Calculated properties

[DFT-r2SCAN] monoclinic C3Na2O2 [#15]: largest phonon frequency in the Brillouin zone = 2070 1/cm, frequency of the uppermost LO branch as q → 0 = 2070 1/cm, phonon band center = 502 1/cm, ΘD from the first moment of the phonon DOS = 963 K, largest gap in the vibrational density of states (VDOS) = 446 1/cm, ZPVE = 93.4 meV atom⁻¹
[r2SCAN+rVV10] hexagonal CaSe3Zr [#194] (remark: has imaginary modes; without LO-TO splitting): maximum zone-center phonon frequency (no LO-TO splitting) = 312 1/cm
[r2SCAN+SOC] orthorhombic Ag2CdGeSe2Te2 [#42] (remark: The undoped crystal's own electrons and holes change the coefficient by 10 μV/K or more up to 10¹⁹ per cm³ at 300 K, up to 10²⁰ at 600 K and up to 10²⁰ at 900 K, and the second set's often at heavier doping and lower temperature too. Those values, of which some even have their sign reversed, hang on the gap, and on giving electrons and holes the same relaxation time. r2SCAN usually makes a gap too narrow. HSE06 gives these bands a gap of 0.41 eV): undoped a-axis Seebeck coefficient at 300 K = 23 μV K⁻¹, undoped a-axis Seebeck coefficient at 600 K = 52 μV K⁻¹, undoped a-axis Seebeck coefficient at 900 K = 60 μV K⁻¹, intrinsic Seebeck coefficient along the b axis at 300 K = -114 μV K⁻¹, intrinsic Seebeck coefficient along the b axis at 600 K = -134 μV K⁻¹, intrinsic Seebeck coefficient along the b axis at 900 K = -161 μV K⁻¹
[DFT-r2SCAN] tetragonal Bi2DyIO4 [#123]: mean on-site interatomic force constant (IFC) for Dy = 178 N/m, mean on-site interatomic force constant (IFC) for Bi = 205 N/m, mean on-site interatomic force constant (IFC) for O = 149 N/m, mean on-site interatomic force constant (IFC) for I = 43 N/m
[DFT-HSE06] orthorhombic B7Mg [#74], Mg 2p3/2 XPS peak: core-level binding energy referenced to the VBM = 49.43 eV
[r2SCAN+SOC] ErS2 [P4/nmm], holes (remark: The undoped crystal's own electrons and holes change the coefficient by 10 μV/K or more up to 10²⁰ per cm³ at 300 K, up to 10²¹ at 600 K and up to 10²¹ at 900 K, and the second set's often at heavier doping and lower temperature too. Those values hang on the overlap, and on giving electrons and holes the same relaxation time. r2SCAN can close a real gap): thermopower S with 1e+18 carriers/cm³ at 300 K = 1 μV K⁻¹, thermopower S with 1e+19 carriers/cm³ at 300 K = 1 μV K⁻¹, thermopower S with 1e+20 carriers/cm³ at 300 K = 1 μV K⁻¹, thermopower S with 1e+21 carriers/cm³ at 300 K = 0 μV K⁻¹
[r2SCAN+U+rVV10] monoclinic Mn2O6Pd [#12]: cv at 298 K = 0.494 kJ/(kg K)
[DFT-r2SCAN] monoclinic CaO6Ta2 [#12], absolute temperature 300 K: phonon frequency below which 50% of the heat is carried = 64 1/cm, phonon frequency below which 90% of the heat is carried = 250 1/cm
[DFT-r2SCAN] tetragonal Al2Ru [#139], absolute temperature 600 K: intragrain lattice thermal conductivity along a for a grain size of 100 nm = 8.6 W/(m K), intragranular κ_lat along the b axis (grain size 100 nm) = 8.6 W/(m K), lattice contribution to the thermal conductivity along c within one grain of size 100 nm = 8.8 W/(m K)
[r2SCAN+SOC] Mg2ZnCrN4 [I-42m], holes (remark: The undoped crystal's own electrons and holes change the coefficient by 10 μV/K or more up to 10¹⁹ per cm³ at 900 K, and the second set's often at heavier doping and lower temperature too. Those values hang on the gap, and on giving electrons and holes the same relaxation time. r2SCAN usually makes a gap too narrow. HSE06 gives these bands a gap of 1.91 eV): thermopower S with 1e+18 carriers/cm³ at 300 K = 714 μV K⁻¹, thermopower S with 1e+19 carriers/cm³ at 300 K = 516 μV K⁻¹, thermopower S with 1e+20 carriers/cm³ at 300 K = 319 μV K⁻¹, thermopower S with 1e+21 carriers/cm³ at 300 K = 135 μV K⁻¹
[HSE06+SOC] NaLi2PO4 [Pnma], holes (remark: The holes are so heavy that they may hop rather than move in bands, which the calculation assumes): thermopower S with 1e+18 carriers/cm³ at 300 K = 763 μV K⁻¹, thermopower S with 1e+19 carriers/cm³ at 300 K = 565 μV K⁻¹, thermopower S with 1e+20 carriers/cm³ at 300 K = 367 μV K⁻¹, thermopower S with 1e+21 carriers/cm³ at 300 K = 174 μV K⁻¹
[DFT-r2SCAN] MnGa2 [P4/mmm]: absolute Raman efficiency of the dominant peak = 0 ×10⁻⁹ per cm per sr, Raman efficiency summed over all modes = 0 ×10⁻⁹ per cm per sr
[PBEsol on HSE06 bands] beta-GaS [P63/mmc], holes: drift mobility along the a axis at 300 K = 20 cm2/V·s, drift mobility along the c axis at 300 K = 140 cm2/V·s
[DFT-r2SCAN] cation-ordered rocksalt Li3NbO4 (remark: signs depend on the cell's orientation): d14 = -0.5 pC/N
[DFT-r2SCAN] tetragonal AuPdSi2Y [#119]: Drude plasma energy = 5.5 eV, vF,rms = 0.82 ×10⁶ m/s, density of states at the Fermi level for both spins = 0.30 per eV per atom, electron–phonon coupling constant λ = 0.34, transport e-ph coupling strength (λtr) = 0.35, phonon energy at which the cumulative transport electron-phonon coupling reaches half its total = 14 meV
[DFT-r2SCAN] monoclinic La2O7Ti2 [#4]: formation energy per atom = -3.64 eV atom⁻¹